We ran HSE06 hybrid DFT on a vacant indium site in bixbyite In2O3 (charge +2, spin 3/2, on the In site with 6 O at a mean 2.19 Å, about C2 symmetry, nucleus: In with 6 O at 2.13 to 2.23 Å, 2.18 Å from the atom with the most spin, mean of 2 alike) (remark: a lower, rearranged state exists; the state is in doubt; the ground state is unsure; the isotropic part lacks core polarization) and found that its A(¹¹⁵In) principal value (smallest in magnitude) is -29.1 MHz, its intermediate-magnitude principal value of the ¹¹⁵In hyperfine tensor is -29.7 MHz and its largest-magnitude principal value of the ¹¹⁵In hyperfine tensor is -31.4 MHz.

We ran HSE06 hybrid DFT on a complex of lithium at the zinc position and a vacant oxygen site in indium gallium zinc oxide (InGaZnO4) in No. 10 (Ga and Zn ordered in rows, charge 0, spin 1/2, on the O site with 3 In and 1 Zn at a mean 2.12 Å, about Cs symmetry, nucleus: In with 6 O at 2.14 to 2.21 Å, 5.79 Å from the atom with the most spin) (remark: this charge is never the stable one; the isotropic part lacks core polarization) and found that its A(¹¹⁵In) principal value (smallest in magnitude) is 51.4 MHz, its intermediate-magnitude principal value of the ¹¹⁵In hyperfine tensor is 52.0 MHz and its largest-magnitude principal value of the ¹¹⁵In hyperfine tensor is 53.1 MHz.